Simulation summary

r2SCAN+U predicts that CuMn₂WO₆ in P1 has a mass density of 6.64 g/cm^3 and a decomposition energy ΔEd (compound minus competing phases) of 107 meV/atom.
r2SCAN predicts that Mn6SiB2 in Immm has a mass density of 6.66 g/cm^3, a decomposition energy ΔEd (compound minus competing phases) of 84 meV/atom, an E_coh of 4.29 eV atom⁻¹ and a N(EF) of 0.43 per eV per atom.
r2SCAN+rVV10 predicts that Au₂CSe in Amm2 has a mass density of 9.64 g/cm^3, a decomposition energy ΔEd (compound minus competing phases) of 894 meV/atom, an E_coh of 3.66 eV atom⁻¹ and a N(EF) of 0.25 per eV per atom.
r2SCAN gives NaSiBO₄ in P6₃ a mass density of 2.92 g/cm^3, a decomposition energy ΔEd (compound minus competing phases) of 9 meV/atom and an E_coh of 6.05 eV atom⁻¹.